Calculations on Pb2SnSTeSe in Cmcm with DFT-HSE06 yield a formation energy from the elements of -0.41 eV atom⁻¹.
Calculations on the (100) surface plane of Ni7GaP2 in I4/mmm (5.4 Å film) with DFT-HSE06 yield a density of states within about 0.2 eV of the Fermi energy of 0.258 states/eV per atom.
Calculations on the (100) surface plane of Ta3As in I-4 (12.9 Å film) with DFT-PBEsol yield a density of states within about 0.2 eV of the Fermi energy of 0.757 states/eV per atom.
Calculations on the (110) surface plane of MgNi2Sb in Fm-3m (10.8 Å film) with TM yield a WF of 4.10 eV.
Calculations on the (010) surface of Hg3STe2 in Imm2 (20.1 Å film) with DFT-r2SCAN yield a CBM depth below vacuum of 4.94 eV.
With DFT-PBEsol, we obtain for the (110) surface plane of VWFe2 in P4/mmm (5.8 Å film) a γ_surf of 3.31 J m-2.
With LAK, we obtain for the (110) surface plane of RhAsP in P21/c (8.0 Å film) (remark: doubtful: it includes the strain energy of another functional's geometry) a γ_surf of 1.20 J m-2.
With DFT-HSE06, we obtain for the (0001) surface of Sc4Co2Au in R-3m (21.3 Å film) (remark: doubtful: it includes the strain energy of another functional's geometry) a γ_surf of 1.30 J m-2.
With r2SCAN+SOC, we obtain for Ag substituting for Pt in PtNi2Cu5 in Pbam (1 in 4) a density of states within about 0.4 eV of the Fermi energy of 0.736 states/eV per atom.
With DFT-PBEsol, we obtain for a (110)-oriented film of Zr3Te (about 10 Å thick) a WF of 3.88 eV.
With PET-MAD-S 1.6 (machine-learned potential), we obtain for Ta4NbSe4 in I4/m a Debye temperature from elastic constants of 311.7 K.
Calculations on the (110) surface plane of AgIn5 in P4/mmm (9.2 Å film) with DFT-r2SCAN yield a γ_surf of 0.44 J m-2.
With SevenNet-0 (machine-learned potential), we obtain for Sb_Si (6-fold site) in Zr2Ni12Si7 in P-3 (1 in 14) a substitutional energy of 1.30 eV.
With DFT-HSE06, we obtain for a neutral Te-on-Hg antisite (site 2 of 2) in MgHg3Te4 in Pmn21 (32-atom cell) (remark: doubtful) a computed largest Eg near the Fermi energy of 0.818 eV and a computed electronic gap between occupied and empty levels of 0.818 eV.
With DFT-r2SCAN, we obtain for Cd_Pb in PbO2 in Pnma (6.25% Cd) an a-axis lattice constant of 8.083 Å, a b of 3.517 Å, a c-axis lattice parameter of 5.624 Å, an average nearest-neighbor distance at the 7-coordinate dopant site of 2.309 Å and a ΔV_atom/V_atom of -0.064 %.
Calculations on the (100) surface plane of CsCuS in Cmcm (10.5 Å film) with DFT-r2SCAN yield an ionization potential of 1.97 eV.
Calculations on Cd_Ta (site 2 of 2) in SrTa4O11 in P6322 (1 in 8) with DFT-HSE06 yield a computed largest Eg near the Fermi energy of 3.357 eV and a computed electronic gap between occupied and empty levels of 0.000 eV.
With DFT-r2SCAN, we obtain for K2NbCl6 in P-3m1 a V/N of 26.7 Å^3/atom.
With DFT-r2SCAN, we obtain for the (101) surface plane of WFe5Al4 in P4/mmm (5.6 Å film) (remark: doubtful) a WF of 4.16 eV.
Calculations on the (010) surface plane of Ga3Al2NP4 in Cm (7.5 Å film) with DFT-PBEsol yield a CBM depth below vacuum of 4.14 eV.
Calculations on Mg4AlSn in P4/mmm with DFT-r2SCAN yield an a-axis lattice constant of 4.709 Å and a c-axis lattice parameter of 6.739 Å.
Calculations on V5Au in Cmmm with r2SCAN+D3(BJ)-ATM yield a density of states within about 0.4 eV of the Fermi energy of 0.947 states/eV per atom.
With DFT-HSE06, we obtain for ordered Rb0.5Li0.5Cl in Cmcm an a-axis lattice constant of 4.148 Å, a b of 14.50 Å, a c-axis lattice parameter of 7.262 Å, a ρ_calc of 2.484 g/cm³, a ⟨dNN⟩ of 2.613 Å and a minimum atomic pair distance r_min of 2.347 Å.
With mBEEF, we obtain for the (11-20) surface plane of ScSb in P63/mmc (8.2 Å film) a CBM depth below vacuum of 4.45 eV.
Calculations on the (001) surface of Sc2MoO6 in P42/mnm (18.5 Å film) with HISS (remark: doubtful: it includes the strain energy of another functional's geometry) yield a γ_surf of 1.50 J m-2.
Calculations on the (001) surface plane of CaLaSe2 in I41/amd (11.9 Å film) with DFT-HSE06 (remark: doubtful) yield a WF of 2.13 eV.
With r2SCAN+rVV10, we obtain for neutral Vac_Sb in ordered GaP0.25As0.5Sb0.25 in Pm (32-atom cell, from the pure elements) (remark: doubtful: it includes the strain energy of another functional's geometry) an E_f of 2.46 eV.
Calculations on the (001) surface plane of Ti6C2O in P42/mnm (4.6 Å film) with MACE-MPA-0 (machine-learned potential) yield a γ_surf of 2.77 J m-2.
With DFT-HSE06, we obtain for Ni_Pt in Mo5RuPtAl in Pmm2 (1 in 4) a density of states within about 0.4 eV of the Fermi energy of 0.454 states/eV per atom.
With PBEsol+DMFT, we obtain for Nb in Cccm a largest persistent d-electron local moment in the paramagnet of 0.099 Bohr magnetons, a maximum equal-time d-shell moment of 1.743 Bohr magnetons and a quasiparticle mass enhancement factor m*/mb of 1.112.
With DFT-r2SCAN, we obtain for a neutral In vacancy in Ba3InSe4Cl in I4/mcm (36-atom cell) a net magnetic moment of the simulation cell (spin only) of 1 Bohr magnetons and a largest local spin magnetic moment μ_spin of 0.393 Bohr magnetons.
Calculations on the (110) surface plane of ordered Hf0.2Zr0.8Zn in P4/mmm (7.0 Å film) with DFT-r2SCAN yield a γ_surf of 1.83 J m-2.